First-principles data

Q: What does r2SCAN+rVV10 give for a-Sb₃₂Te₅₀Se₁₈ (at.%) (remark: a learned potential made the glass; this method failed its lab check; its conductivities tend to be low)?
A: The Allen–Feldman κ at 100 K is 0.149 W/mK, the Allen–Feldman κ at 150 K is 0.155 W/mK, the Allen–Feldman κ at 200 K is 0.158 W/mK, the Allen–Feldman κ at 250 K is 0.159 W/mK, the Allen–Feldman κ at 400 K is 0.160 W/mK and the Allen–Feldman κ at 500 K is 0.161 W/mK.

Q: What does r2SCAN+rVV10 give for a-As₁₃Te₃₉Se₄₈ (at.%) (remark: a learned potential made the glass; this method failed its lab check; its conductivities tend to be low)?
A: The Allen–Feldman κ at 100 K is 0.135 W/mK, the Allen–Feldman κ at 150 K is 0.140 W/mK, the Allen–Feldman κ at 200 K is 0.142 W/mK, the Allen–Feldman κ at 250 K is 0.143 W/mK, the Allen–Feldman κ at 400 K is 0.144 W/mK and the Allen–Feldman κ at 500 K is 0.144 W/mK.

Q: What does r2SCAN+rVV10 give for a-Sb₄₇Se₅₃ (at.%) (remark: a learned potential made the glass; this method failed its lab check; its conductivities tend to be low)?
A: The Allen–Feldman κ at 600 K is 0.178 W/mK.

Q: What does r2SCAN+rVV10 give for amorphous Hf oxynitride with 39% N (remark: a learned potential made the glass; this method failed its lab check; its conductivities tend to be low)?
A: The Allen–Feldman κ at 100 K is 0.414 W/mK, the Allen–Feldman κ at 150 K is 0.564 W/mK, the Allen–Feldman κ at 200 K is 0.681 W/mK, the Allen–Feldman κ at 250 K is 0.768 W/mK, the Allen–Feldman κ at 400 K is 0.912 W/mK and the Allen–Feldman κ at 500 K is 0.957 W/mK.

Q: What does r2SCAN+rVV10 give for a-Ge₃₁Sb₁₄Se₅₅ (at.%) (remark: a learned potential made the glass; this method failed its lab check; its conductivities tend to be low)?
A: The Allen–Feldman κ at 100 K is 0.161 W/mK, the Allen–Feldman κ at 150 K is 0.172 W/mK, the Allen–Feldman κ at 200 K is 0.177 W/mK, the Allen–Feldman κ at 250 K is 0.179 W/mK, the Allen–Feldman κ at 400 K is 0.182 W/mK and the Allen–Feldman κ at 500 K is 0.182 W/mK.

Q: What does r2SCAN+rVV10 give for a-Si₀.₆₈Al₀.₂₆Ca₀.₀₆O₀.₈₁N₀.₆₆ (remark: a learned potential made the glass; this method failed its lab check; its conductivities tend to be low)?
A: The Allen–Feldman κ at 100 K is 0.477 W/mK, the Allen–Feldman κ at 150 K is 0.736 W/mK, the Allen–Feldman κ at 200 K is 0.927 W/mK, the Allen–Feldman κ at 250 K is 1.07 W/mK, the Allen–Feldman κ at 400 K is 1.32 W/mK and the Allen–Feldman κ at 500 K is 1.40 W/mK.

Task: estimate the r2SCAN+rVV10 result for a-B₅₅C₃₃N₁₂ (at.%, 3.109 g/cm3) (remark: a learned potential made the glass; the glass is under strong stress; this method failed its lab check; its conductivities tend to be low).
Answer: Allen–Feldman κ at 100 K 0.477 W/mK, Allen–Feldman κ at 150 K 0.938 W/mK, Allen–Feldman κ at 200 K 1.40 W/mK, Allen–Feldman κ at 250 K 1.81 W/mK, Allen–Feldman κ at 400 K 2.65 W/mK and Allen–Feldman κ at 500 K 2.96 W/mK

Q: What does r2SCAN+rVV10 give for a-In₁₉Ge₁₃Se₆₈ (at.%) (remark: a learned potential made the glass; this method failed its lab check; its conductivities tend to be low)?
A: The Allen–Feldman κ at 600 K is 0.164 W/mK.

Task: estimate the r2SCAN+rVV10 result for amorphous Ge25Se70S5 (remark: a learned potential made the glass; this method failed its lab check; its conductivities tend to be low).
Answer: Allen–Feldman κ at 100 K 0.117 W/mK, Allen–Feldman κ at 150 K 0.125 W/mK, Allen–Feldman κ at 200 K 0.128 W/mK, Allen–Feldman κ at 250 K 0.130 W/mK, Allen–Feldman κ at 400 K 0.133 W/mK and Allen–Feldman κ at 500 K 0.133 W/mK

Q: What does r2SCAN+rVV10 give for amorphous Hf64Al36 oxynitride with 47% N (remark: a learned potential made the glass; this method failed its lab check; its conductivities tend to be low)?
A: The Allen–Feldman κ at 600 K is 0.945 W/mK.

Task: estimate the r2SCAN+rVV10 result for amorphous Zn78Si22 oxide (remark: a learned potential made the glass; this method failed its lab check; its conductivities tend to be low).
Answer: Allen–Feldman κ at 100 K 0.428 W/mK, Allen–Feldman κ at 150 K 0.538 W/mK, Allen–Feldman κ at 200 K 0.607 W/mK, Allen–Feldman κ at 250 K 0.654 W/mK, Allen–Feldman κ at 400 K 0.729 W/mK and Allen–Feldman κ at 500 K 0.753 W/mK

Task: estimate the r2SCAN+rVV10 result for a-As₂₃Te₁₆Se₆₁ (at.%) (remark: a learned potential made the glass; this method failed its lab check; its conductivities tend to be low).
Answer: Allen–Feldman κ at 100 K 0.133 W/mK, Allen–Feldman κ at 150 K 0.139 W/mK, Allen–Feldman κ at 200 K 0.141 W/mK, Allen–Feldman κ at 250 K 0.143 W/mK, Allen–Feldman κ at 400 K 0.144 W/mK and Allen–Feldman κ at 500 K 0.145 W/mK

Task: estimate the r2SCAN+rVV10 result for a-Ga₂O₃-In₂O₃ (molar ratio 68:32) (remark: a learned potential made the glass; this method failed its lab check; its conductivities tend to be low).
Answer: Allen–Feldman κ at 100 K 0.459 W/mK, Allen–Feldman κ at 150 K 0.604 W/mK, Allen–Feldman κ at 200 K 0.701 W/mK, Allen–Feldman κ at 250 K 0.769 W/mK, Allen–Feldman κ at 400 K 0.874 W/mK and Allen–Feldman κ at 500 K 0.906 W/mK

Task: estimate the r2SCAN+rVV10 result for a-B₄₉H₃₀N₂₁ (2.651 g/cm3) (remark: a learned potential made the glass; the glass is under strong stress; this method failed its lab check; its conductivities tend to be low).
Answer: Allen–Feldman κ at 100 K 0.470 W/mK, Allen–Feldman κ at 150 K 0.858 W/mK, Allen–Feldman κ at 200 K 1.22 W/mK, Allen–Feldman κ at 250 K 1.53 W/mK, Allen–Feldman κ at 400 K 2.16 W/mK and Allen–Feldman κ at 500 K 2.40 W/mK

Task: estimate the r2SCAN+rVV10 result for a-Al₂O₃–HfO₂–La₂O₃ (54.6 mol% Al₂O₃, 31.9 mol% HfO₂, 13.4 mol% La₂O₃) (remark: a learned potential made the glass; this method failed its lab check; its conductivities tend to be low).
Answer: Allen–Feldman κ at 600 K 1.12 W/mK

Task: estimate the r2SCAN+rVV10 result for a-Si₀.₈₉La₀.₁₁O₀.₅₁N₀.₉₅ (remark: a learned potential made the glass; this method failed its lab check; its conductivities tend to be low).
Answer: Allen–Feldman κ at 600 K 1.27 W/mK

Task: estimate the r2SCAN+rVV10 result for amorphous Sb17Se73S10 (remark: a learned potential made the glass; this method failed its lab check; its conductivities tend to be low).
Answer: Allen–Feldman κ at 600 K 0.137 W/mK

Task: estimate the r2SCAN+rVV10 result for a-Ta₂O₅–La₂O₃ (76 mol% Ta₂O₅, 24 mol% La₂O₃) (remark: a learned potential made the glass; this method failed its lab check; its conductivities tend to be low).
Answer: Allen–Feldman κ at 100 K 0.362 W/mK, Allen–Feldman κ at 150 K 0.480 W/mK, Allen–Feldman κ at 200 K 0.566 W/mK, Allen–Feldman κ at 250 K 0.628 W/mK, Allen–Feldman κ at 400 K 0.734 W/mK and Allen–Feldman κ at 500 K 0.768 W/mK

Task: estimate the r2SCAN+rVV10 result for a-Al₀.₅₆Hf₀.₃₃Si₀.₁₁O₀.₆₉N₀.₆₉ (remark: a learned potential made the glass; this method failed its lab check; its conductivities tend to be low).
Answer: Allen–Feldman κ at 100 K 0.345 W/mK, Allen–Feldman κ at 150 K 0.521 W/mK, Allen–Feldman κ at 200 K 0.664 W/mK, Allen–Feldman κ at 250 K 0.773 W/mK, Allen–Feldman κ at 400 K 0.963 W/mK and Allen–Feldman κ at 500 K 1.03 W/mK

Task: estimate the r2SCAN+rVV10 result for a-Hf₀.₆₇Zr₀.₃₃O₁.₆₁N₀.₂₆ (remark: a learned potential made the glass; this method failed its lab check; its conductivities tend to be low).
Answer: Allen–Feldman κ at 600 K 1.02 W/mK

Q: What does r2SCAN+rVV10 give for amorphous Ge32Sb32Se36 (remark: a learned potential made the glass; this method failed its lab check; its conductivities tend to be low)?
A: The Allen–Feldman κ at 600 K is 0.174 W/mK.

Task: estimate the r2SCAN+rVV10 result for amorphous Si94Ca6 oxynitride with 27% N (remark: a learned potential made the glass; the cells have voids; this method failed its lab check; its conductivities tend to be low).
Answer: Allen–Feldman κ at 100 K 0.404 W/mK, Allen–Feldman κ at 150 K 0.590 W/mK, Allen–Feldman κ at 200 K 0.725 W/mK, Allen–Feldman κ at 250 K 0.825 W/mK, Allen–Feldman κ at 400 K 1.01 W/mK and Allen–Feldman κ at 500 K 1.07 W/mK

Q: What does r2SCAN+rVV10 give for amorphous Si56Mg44 oxynitride with 48% N (remark: a learned potential made the glass; this method failed its lab check; its conductivities tend to be low)?
A: The Allen–Feldman κ at 600 K is 1.48 W/mK.

Task: estimate the r2SCAN+rVV10 result for a-Ge₁₈Te₃₂Se₅₀ (at.%) (remark: a learned potential made the glass; this method failed its lab check; its conductivities tend to be low).
Answer: Allen–Feldman κ at 600 K 0.126 W/mK

Q: What does r2SCAN+rVV10 give for a-SiO₂–B₂O₃–ZnO (72 mol% SiO₂, 14.3 mol% B₂O₃, 13.7 mol% ZnO) (remark: a learned potential made the glass; the cells have voids; this method failed its lab check; its conductivities tend to be low)?
A: The Allen–Feldman κ at 600 K is 0.910 W/mK.

Task: estimate the r2SCAN+rVV10 result for a-In₂O₃–ZnO–WO₃ (37.9 mol% In₂O₃, 35.9 mol% ZnO, 26.2 mol% WO₃) (remark: a learned potential made the glass; this method failed its lab check; its conductivities tend to be low).
Answer: Allen–Feldman κ at 600 K 0.778 W/mK

Task: estimate the r2SCAN+rVV10 result for amorphous Ti44Si33Ta23 oxide (remark: a learned potential made the glass; this method failed its lab check; its conductivities tend to be low).
Answer: Allen–Feldman κ at 100 K 0.384 W/mK, Allen–Feldman κ at 150 K 0.530 W/mK, Allen–Feldman κ at 200 K 0.635 W/mK, Allen–Feldman κ at 250 K 0.714 W/mK, Allen–Feldman κ at 400 K 0.857 W/mK and Allen–Feldman κ at 500 K 0.908 W/mK

Task: estimate the r2SCAN+rVV10 result for a-Ag₁₃Ge₁₆Te₇₁ (at.%) (remark: a learned potential made the glass; this method failed its lab check; its conductivities tend to be low).
Answer: Allen–Feldman κ at 100 K 0.144 W/mK, Allen–Feldman κ at 150 K 0.149 W/mK, Allen–Feldman κ at 200 K 0.151 W/mK, Allen–Feldman κ at 250 K 0.152 W/mK, Allen–Feldman κ at 400 K 0.153 W/mK and Allen–Feldman κ at 500 K 0.153 W/mK

Q: What does r2SCAN+rVV10 give for a-B₅₉N₄₁ (at.%, 3.486 g/cm3) (remark: a learned potential made the glass; the glass is under strong stress; this method failed its lab check; its conductivities tend to be low)?
A: The Allen–Feldman κ at 100 K is 0.503 W/mK, the Allen–Feldman κ at 150 K is 1.03 W/mK, the Allen–Feldman κ at 200 K is 1.58 W/mK, the Allen–Feldman κ at 250 K is 2.08 W/mK, the Allen–Feldman κ at 400 K is 3.16 W/mK and the Allen–Feldman κ at 500 K is 3.59 W/mK.

Task: estimate the r2SCAN+rVV10 result for a-Al₂O₃–Lu₂O₃–HfO₂ (39.7 mol% Al₂O₃, 32.8 mol% Lu₂O₃, 27.6 mol% HfO₂) (remark: a learned potential made the glass; this method failed its lab check; its conductivities tend to be low).
Answer: Allen–Feldman κ at 100 K 0.346 W/mK, Allen–Feldman κ at 150 K 0.488 W/mK, Allen–Feldman κ at 200 K 0.599 W/mK, Allen–Feldman κ at 250 K 0.682 W/mK, Allen–Feldman κ at 400 K 0.823 W/mK and Allen–Feldman κ at 500 K 0.868 W/mK

Task: estimate the r2SCAN+rVV10 result for a-Al₂O₃–B₂O₃ (61 mol% Al₂O₃, 39 mol% B₂O₃) (remark: a learned potential made the glass; this method failed its lab check; its conductivities tend to be low).
Answer: Allen–Feldman κ at 100 K 0.443 W/mK, Allen–Feldman κ at 150 K 0.661 W/mK, Allen–Feldman κ at 200 K 0.824 W/mK, Allen–Feldman κ at 250 K 0.945 W/mK, Allen–Feldman κ at 400 K 1.15 W/mK and Allen–Feldman κ at 500 K 1.23 W/mK

Task: estimate the r2SCAN+rVV10 result for a-B₃₄C₆₆ (at.%, 2.006 g/cm3) (remark: a learned potential made the glass; this method failed its lab check; its conductivities tend to be low).
Answer: Allen–Feldman κ at 100 K 0.442 W/mK, Allen–Feldman κ at 150 K 0.787 W/mK, Allen–Feldman κ at 200 K 1.12 W/mK, Allen–Feldman κ at 250 K 1.41 W/mK, Allen–Feldman κ at 400 K 1.99 W/mK and Allen–Feldman κ at 500 K 2.21 W/mK